Compound  System  Theory  Remark  Result
non-polar orthorhombic (Pbcn) HfO2 with Al on 6.25% of the cation sites and compensating vacancies on 1.56% of the O sites, with the dopants filling adjacent cation planes in turn, normal to the polar phase's b axis  stress-free, Hf30Al2O63 cell  r2SCAN+rVV10  -  effective coordination number of Al 5.3; average length of bonds to Al 1.907 Å; effective coordination number of Hf 5.8; average length of bonds to Hf 2.076 Å; effective coordination number of O 2.9; average length of bonds to O 2.064 Å
wurtzite AlN with Y on 16.7% of the cation sites  (0001) film at +1% biaxial strain, one quasi-random Al40Y8N48 cell  r2SCAN+rVV10  -  effective coordination number of Al 4.0; average length of bonds to Al 1.915 Å; effective coordination number of Y 4.1; average length of bonds to Y 2.219 Å; effective coordination number of N 3.7; average length of bonds to N 1.933 Å
Al,Gd-codoped m-Hf0.5Zr0.5O2 (P21/c), 6.25% Al and 6.25% Gd per cation site, compensating V_O on 3.12% of O sites  stress-free, one quasi-random Hf14Zr14Al2Gd2O62 cell  r2SCAN+rVV10  a more distorted form of the stress-free monoclinic phase is lower  effective coordination number of Al 4.9; average length of bonds to Al 1.904 Å; effective coordination number of Hf 6.5; average length of bonds to Hf 2.118 Å; effective coordination number of Zr 6.5; average length of bonds to Zr 2.132 Å
wurtzite-structure AlN with 33.3% of its cation sites occupied by Lu  (0001) film at +3% biaxial strain, one quasi-random Al32Lu16N48 cell  r2SCAN+rVV10  -  effective coordination number of Al 3.9; average length of bonds to Al 1.938 Å; effective coordination number of Lu 4.2; average length of bonds to Lu 2.201 Å; effective coordination number of N 3.6; average length of bonds to N 1.988 Å
AlN in the flat-layer P6_3/mmc-type hexagonal structure (planarity imposed), 33.3% of cation sites occupied by Ga  stress-free, one quasi-random Al32Ga16N48 cell  r2SCAN+rVV10  -  effective coordination number of Al 4.4; average length of bonds to Al 1.941 Å; effective coordination number of Ga 4.3; average length of bonds to Ga 1.976 Å; effective coordination number of N 4.3; average length of bonds to N 1.952 Å
Mg/Si co-substituted wurtzite AlN with cation-site fractions of 16.7% Mg and 16.7% Si  (0001) film at +2% biaxial strain, one quasi-random Al32Mg8Si8N48 cell  r2SCAN+rVV10  -  effective coordination number of Al 3.9; average length of bonds to Al 1.901 Å; effective coordination number of Mg 3.9; average length of bonds to Mg 2.054 Å; effective coordination number of Si 3.9; average length of bonds to Si 1.781 Å
Ca/Ti co-doped rocksalt AlN with 25% Ca and 25% Ti on the cation sites  stress-free, one quasi-random Al24Ca12Ti12N48 cell  r2SCAN+rVV10  -  effective coordination number of Al 5.0; average length of bonds to Al 2.038 Å; effective coordination number of Ti 5.1; average length of bonds to Ti 2.052 Å; effective coordination number of Ca 5.8; average length of bonds to Ca 2.329 Å
Ca/Si co-substituted wurtzite AlN with cation-site fractions of 8.33% Ca and 8.33% Si  (0001) film at +2% biaxial strain, one quasi-random Al40Ca4Si4N48 cell  r2SCAN+rVV10  -  effective coordination number of Al 3.9; average length of bonds to Al 1.909 Å; effective coordination number of Ca 4.0; average length of bonds to Ca 2.243 Å; effective coordination number of Si 3.9; average length of bonds to Si 1.798 Å
anatase-phase TiO2 in which 1 Al and 1 V replace Ti atoms in a cell of 8 formula units  lowest arrangement found, stress-free, space group P2  r2SCAN+rVV10  not checked against measurements  effective coordination number of Al 5.9; maximum Al displacement from the ideal position 0.06 Å; mean V–X distance (X = bonded atom) 1.863 Å; minimum bond length around V 1.796 Å; effective coordination number of V 5.8; maximum V displacement from the ideal position 0.11 Å
hafnium-doped wurtzite Al0.67Sc0.33N (18.8% of the cation sites) with 6.25% compensating cation vacancies  stress-free, one quasi-random Al20Sc16Hf9N48 cell  r2SCAN+rVV10  -  effective coordination number of Al 3.9; average length of bonds to Al 1.931 Å; effective coordination number of Sc 4.5; average length of bonds to Sc 2.124 Å; effective coordination number of Hf 4.6; average length of bonds to Hf 2.089 Å
zinc blende Al0.75Sc0.25N doped with Ti on 18.8% of cation sites, charge-compensated by cation vacancies on 6.25% of cation sites  stress-free, one quasi-random Al24Sc12Ti9N48 cell  r2SCAN+rVV10  -  effective coordination number of Al 4.0; average length of bonds to Al 1.902 Å; effective coordination number of Sc 4.1; average length of bonds to Sc 2.103 Å; effective coordination number of Ti 3.9; average length of bonds to Ti 1.920 Å
Al:Hf0.5Zr0.5O2 in the antipolar Pbca phase, 6.25 cation% Al, with compensating V_O on 1.56% of O sites  clamped to the polar phase's (001) plane at -2% biaxial strain, in its own lowest orientation, one quasi-random Hf15Zr15Al2O63 cell  r2SCAN+rVV10  -  effective coordination number of Al 4.8; average length of bonds to Al 1.909 Å; effective coordination number of Hf 6.8; average length of bonds to Hf 2.131 Å; effective coordination number of Zr 6.6; average length of bonds to Zr 2.140 Å